DFT results

Crystal, Symmetry, System, Functional, Remark, Result
full-Heusler Co₂FeSi, -, -3.6% axial strain along [001] at fixed cross-section, MACE-MPA-0 (machine-learned potential), -, softest optical mode frequency at q = 0 (negative if unstable) 218.1 cm^-1
HgZn₅Se₂Te₄, P3m1, -, r²SCAN, -, average electron effective mass 0.10 m_e
BaAg₂SiSe₄, I222, -, LDA, -, V/N 24.4 Å^3/atom
SrSc₂O₄, Ama2, -, HSE06, -, average electron effective mass 0.53 m_e
HgZn3Se4, P-43m, on the lattice of HgZn3S4, LDA, without LO-TO splitting, highest phonon wavenumber at q = 0 (without LO–TO splitting) 293 cm^-1
Sn₃SeS₅, R3, uniaxial strain ∥ [112̄0]: -2.25%, rVV10, -, calculated energy band gap 0.76 eV
Ta₆MoRh, Cmmm, -, PBEsol, -, enthalpy of formation -0.19 eV/atom
Co4Mn3Fe, Im-3m, -, r²SCAN+rVV10, -, magnetic moment 2.14 μ_B/atom
CGe₂Si₅, P3m1, sheared by +2.25% between the [112̄0] and [11̄00] axes, r²SCAN, -, average nearest-neighbor distance 2.219 Å; shortest bond length from C to its first coordination sphere 2.016 Å; longest C–neighbour distance in the first coordination sphere 2.257 Å
MgPO3, R-3, -, HSE06, -, calculated energy band gap 3.83 eV
NbV₃Au₄, I4/mmm, -, LDA, "doubtful: the run may have ended in a false, metastable or unconverged electronic or spin state", magnetic moment 0.00 μ_B/atom
IrNi₇, Fm3̄m, -, r²SCAN, -, calculated energy band gap 0.00 eV